1. amorphous In-Ga-Zn oxide (In:Ga:Zn = 1:1:2), H atom (neighbours Zn at 1.76 Å (which has 3 O), In at 2.02 Å (5 O), In at 2.37 Å (5 O); nearest O at 2.66 and 2.77 Å) at an O vacancy holding two H (charge +2; as one H on metal and a hydroxyl; the missing O was bonded to 2 In and 2 Zn; nearest metals Zn at 1.9 Å, In at 2.2 Å, In at 2.5 Å, Zn at 2.6 Å and Ga at 3.3 Å): r²SCAN (remark: such values missed their lab check, which had only other elements; a learned potential made the glass) electric quadrupole coupling constant C_Q of the ²H nucleus 0.038 MHz, electric field gradient asymmetry parameter 0.17
2. wurtzite AlN (P63mc), nearest-neighbor Ti_{Al}–Zr_{Al} pair, charge 0, spin 1, about Cs symmetry, nucleus: Ti with 4 N at 1.99 to 2.10 Å, part of the defect and with the most spin: r2SCAN on HSE06 geometries (remark: the ground state is unsure) Voronoi atomic spin population ρ 1.035 electrons
3. Si-Ge bond breaking by HF(aq) in SiGe modeled as a SiH2(GeH3)-GeH3 cluster, 6 further explicit waters, etchant at 1 mol/L, associative path: ωB97M-V/SMD//B3LYP-D4 (remark: this method missed its lab check; no saddle was found, so a constrained structure stands in for it) ΔE_elec of the Si–Ge bond-breaking transition state TS2 vs. separated reactants 33.1 kJ mol⁻¹
4. amorphous In-Ga-O with In:Ga = 2:1, O atom (bonded to 1 In and 2 Ga; 2.95 Å from the defect) at interstitial H (charge +1; as a hydroxyl; nearest metals In at 2.5 Å, In at 2.6 Å, Ga at 2.6 Å, In at 3.0 Å and In at 3.3 Å): r²SCAN (remark: not checked against measurements; a learned potential made the glass; without the cell's charged background, about 0.2 eV higher per unit of positive charge; with the core hole its sign may differ) initial-state oxygen 1s core-electron binding energy minus its mean value in the film without defects 0.26 eV, initial-state contribution to the O 1s binding energy shift, referenced to the same atom with no defect present 0.06 eV
5. amorphous In-Ga-O with In:Ga = 1:1, In atom (neighbours O at 2.08, 2.16, 2.17, 2.17, 2.32 and 2.32 Å; nearest metal Ga at 3.02 Å; 3.78 Å from the defect) at interstitial H (charge +1; as a hydroxyl; nearest metals In at 2.4 Å, Ga at 2.4 Å, Ga at 2.5 Å, In at 2.6 Å and In at 3.8 Å): HSE06 on r2SCAN geometries (remark: such values missed their lab check, which had only other elements; a learned potential made the glass) ¹¹⁵In nuclear quadrupole coupling constant (C_Q) -182 MHz, electric field gradient asymmetry parameter 0.31
6. bare tetragonal SrTiO3(001), TiO2-ended, ordered monolayer of the thiol C4H10S (R-SH → RS* + H*, R = butyl, H* on a surface anion), 4.95 molecules per nm², 3 per cell: optB88-vdW on rev-vdW-DF2 geometries (remark: this kind of calculation missed its lab check; such changes were mostly too negative; protons moved, so the layer isn't quite the equation's product) work function change upon coating (vacuum level shift, no band bending) -0.27 eV
7. aqueous oxidation of the Si-H bond of Si(CH3)3-H (a cluster model of hydrogen-rich SiC or SiCO) by HO2⁻, 3 further explicit waters, etchant at 1 mol/L, a second alternative to the lowest path found, multistep oxidation: PBE0-D3(BJ)/SMD//B3LYP-D4 (remark: this method missed its lab check) Gibbs energy of activation at 25 °C taken as the largest increase from the reactants or any preceding minimum 104.7 kJ mol⁻¹
8. near-interface Cu_In plus H in an a-HfO2/a-In2O3 stack, 3.2 Å into the amorphous In2O3 from interface 1: HSE06 (remark: one site in one model; a metastable level; the glass itself may hold the carrier; includes a wider rearrangement of the stack; involves a charge at which the stack's own anions bond to each other; its depth differs with its charge; not checked against measurements) defect level (+3/+2) above E_V of a-In2O3 1.54 eV